Simulation summary

At the r²SCAN+U+rVV10 level, haydeeite (Cu3Mg(OH)6Cl2) (remark: the magnetic order is undecided) shows a largest atomic moment of 0.72 μB, a magnetisation of 0.18 T and a lead of parallel spins over the best other order of 0.0 meV per magnetic atom.